Computed values

transition-state theory on RPBE//r2SCAN+rVV10 gives the etch step *TaF + *F → TaF2(g) (the Ta is an adatom, and takes F from the terrace) on Ta(110) with 0.8 F per nm² on its terrace (1.23 nm² cell) (remark: not checked against measurements; a higher saddle may lie on the way; its electronic state is in doubt; the products lie above the transition state) a log10 of the rate constant for crossing the barrier (in s⁻¹) at 25 °C of 1.5, a log10 of the rate constant for crossing the barrier (in s⁻¹) at 250 °C of 6.1 and a log10 of the rate constant for crossing the barrier (in s⁻¹) at 600 °C of 8.5.